film of PrHg (100) on Ba2PdF6 (100); r²SCAN+rVV10; shortest distance across the interface: 2.30 angstrom; interfacial dipole shift: -1.02 eV
film of titanium(III) oxide (0001) on InGaSb2 (100) [zincblende (110)]; r²SCAN+rVV10; shortest distance across the interface: 2.70 angstrom; interfacial dipole shift: -0.951 eV
P63/mmc Ru(10-10) on P212121 GeF2(101); r²SCAN+rVV10; shortest distance across the interface: 2.16 angstrom; interfacial dipole shift: 0.432 eV
film of Nb3B4 (001) on MgPSe3 (0001); r²SCAN+rVV10; shortest distance across the interface: 2.07 angstrom; interfacial dipole shift: -0.724 eV
film of iridium monosilicide (010) on antimony telluride (0001); r²SCAN+rVV10; shortest distance across the interface: 2.60 angstrom; interfacial dipole shift: 0.597 eV
film of hexagonal carbon (0001) on strontium orthovanadate (0001); r²SCAN+rVV10; shortest distance across the interface: 3.01 angstrom; interfacial dipole shift: 0.0698 eV
film of cobalt disilicide (110) on strontium bismuth tantalate (100); r²SCAN+rVV10; shortest distance across the interface: 1.65 angstrom
film of potassium (111) on gadolinium vanadate (100); r²SCAN+rVV10; shortest distance across the interface: 2.56 angstrom; interfacial dipole shift: -2.32 eV
I41/amd Sn(110) on I4/mcm KInTe2(110), fit 2; r²SCAN+rVV10; shortest distance across the interface: 3.43 angstrom; interfacial dipole shift: 1.40 eV
film of aluminum (100) on iron monosilicide (100); r²SCAN+rVV10; shortest distance across the interface: 2.29 angstrom; interfacial dipole shift: -0.357 eV
film of copper (111) on SrGa2Te4 (010); r²SCAN+rVV10; shortest distance across the interface: 2.62 angstrom; interfacial dipole shift: 1.62 eV
film of titanium aluminide (101) on rubidium chloride (110), fit 4; r²SCAN+rVV10; shortest distance across the interface: 2.54 angstrom; interfacial dipole shift: 2.48 eV
film of LaZn5 (10-10) on ilmenite-type calcium stannate (10-14), fit 2; r²SCAN+rVV10; shortest distance across the interface: 2.25 angstrom; interfacial dipole shift: -0.0180 eV
I-43d Y2C3(100) on Fd-3m ZnGa2O4(100); r²SCAN+rVV10; shortest distance across the interface: 1.96 angstrom
film of body-centered cubic tungsten (110) on silver gallium telluride (101), fit 2; r²SCAN+rVV10; shortest distance across the interface: 2.56 angstrom; interfacial dipole shift: 0.0252 eV
film of Pd3Sn (100) on palladium disulfide (001); r²SCAN+rVV10; shortest distance across the interface: 2.28 angstrom; interfacial dipole shift: 0.249 eV
Fd-3m C(111) on P63/m Si3N4(0001); r²SCAN+rVV10; shortest distance across the interface: 1.53 angstrom
film of Zr2Ni (110) on molybdenum diselenide (0001); r²SCAN+rVV10; shortest distance across the interface: 2.68 angstrom; interfacial dipole shift: -1.02 eV
film of FeCo (110) on magnesium oxide (100); r²SCAN+rVV10; shortest distance across the interface: 2.16 angstrom; interfacial dipole shift: 2.16 eV
film of titanium nitride (100) on yttrium orthoaluminate (001); r²SCAN+rVV10; shortest distance across the interface: 2.02 angstrom; interfacial dipole shift: -0.223 eV
film of TiRu (110) on Si2CN4 (100); r²SCAN+rVV10; shortest distance across the interface: 2.06 angstrom; interfacial dipole shift: -0.124 eV
film of cesium (110) on tin niobate (100); r²SCAN+rVV10; shortest distance across the interface: 2.76 angstrom; interfacial dipole shift: -1.27 eV
film of AuSn (10-11) on Ag2GeS3 (100); r²SCAN+rVV10; shortest distance across the interface: 2.45 angstrom; interfacial dipole shift: -0.360 eV
R-3m CuCrO2(1-102) on Fd-3m Si(100); r²SCAN+rVV10; shortest distance across the interface: 1.68 angstrom; interfacial dipole shift: -0.927 eV
film of titanium nitride (100) on barium tritelluride (001), fit 2; r²SCAN+rVV10; shortest distance across the interface: 2.85 angstrom; interfacial dipole shift: -1.96 eV
film of calcium (111) on germanium (111); r²SCAN+rVV10; shortest distance across the interface: 3.05 angstrom; interfacial dipole shift: -1.46 eV
Pm-3m BaSnO3(110) on Pn-3m Cu2O(110); r²SCAN+rVV10; shortest distance across the interface: 1.83 angstrom; interfacial dipole shift: 0.485 eV
Fm-3m Al(111) on Pbca ZnSb(010), fit 3; r²SCAN+rVV10; shortest distance across the interface: 2.57 angstrom; interfacial dipole shift: -0.272 eV
film of molybdenum (100) on zinc oxide (10-10); r²SCAN+rVV10; shortest distance across the interface: 2.06 angstrom; interfacial dipole shift: -0.605 eV
film of divanadium carbide (111) on strontium telluride (100); r²SCAN+rVV10; shortest distance across the interface: 2.71 angstrom; interfacial dipole shift: 0.764 eV
film of Ti2AlN (0001) on t-HfO2 (001); r²SCAN+rVV10; shortest distance across the interface: 2.05 angstrom; interfacial dipole shift: 0.915 eV
film of tantalum (110) on silica (100) [P41212]; r²SCAN+rVV10; shortest distance across the interface: 1.96 angstrom